Calculated properties

Within HSE06 on r2SCAN geometries, an O atom (bonded to 2 In, 1 Ga and 1 Zn; 3.39 Å from the defect) at an O vacancy holding two H (charge 0; as two H on metals; the missing O was bonded to 2 In, 1 Ga and 1 Zn; nearest metals Ga at 1.8 Å, In at 2.2 Å, In at 2.3 Å, Zn at 2.3 Å and In at 3.6 Å) in amorphous InGaZnO<sub>4</sub> cooled from the melt at 270 K/ps (remark: such values missed their lab check; a learned potential made the glass) is found to have a ¹⁷O NMR quadrupolar coupling parameter C_Q of 0.82 MHz.